Calculated properties

* (110) cubic intermetallic Ni$_{2}$ZnGa surface (Fm$\bar{3}$m), slab: large: r2SCAN meta-GGA adsorption energy of H by r2SCAN -0.57 eV, adsorption energy of CH3 by r2SCAN 0.77 eV, adsorption energy of H less that of CH3 by r2SCAN -1.34 eV
* AgGaSeS (Cc): HSE06 hybrid DFT volume 23 Å³ per atom
* (10$\bar{1}$7) rhombohedral neodymium copper oxide NdCuO$_{3}$ surface (R$\bar{3}$c): r²SCAN+U (remark: may be polar) surface energy 1.4 J/m²
* trigonal yttrium iron silicide Y$_{2}$Fe$_{3}$Si$_{6}$ (P$\bar{3}$m1): r2SCAN meta-GGA volume 15 Å³ per atom
* trigonal Al$_{6}$C$_{9}$Sb$_{2}$TlZr$_{6}$ (P$\bar{3}$m1), spin-paired calculation: r²SCAN+rVV10 density 6.03 g/cm³, cohesive energy 6.28 eV/atom, states at Fermi level 0.212 per eV per atom
* orthorhombic yttrium silicide YSi$_{2}$ (Cmcm): r2SCAN meta-GGA net moment 0.0 μB per atom
* NiHfW3O12 (P213): HSE06 hybrid DFT largest atomic moment 1.75 μB, magnetisation 0.00 T, lead of parallel spins over the best other order -1 meV per magnetic atom
* cubic scandium osmium nitride Sc$_{4}$Os$_{2}$N (Fd$\bar{3}$m): r2SCAN meta-GGA net moment 0.0 μB per atom
* orthorhombic potassium zinc sulfide K$_{2}$ZnS$_{2}$ (Ibam): derived from HSE06, and from the study of self-trapping (r²SCAN, with the carrier's self-interaction removed), with any spin-orbit correction calculated band gap, with any spin-orbit shift, less the depth of the self-trapped hole's level 2.69 eV
* orthorhombic cesium lanthanum palladium arsenide Cs$_{2}$LaPd$_{5}$As$_{2}$ (Cmcm): r2SCAN meta-GGA shear modulus 13 GPa, Young's modulus 35 GPa
* (001) monoclinic F$_{4}$InO$_{2}$V surface (P2$_{1}$/m): r²SCAN+rVV10 (remark: the crystal distorts in a learned potential) semilocal ionisation energy 9.80 eV, semilocal electron affinity 6.14 eV
* trigonal intermetallic Pt$_{2}$In$_{3}$ (P3m1): r2SCAN meta-GGA shear modulus 35 GPa, Young's modulus 95 GPa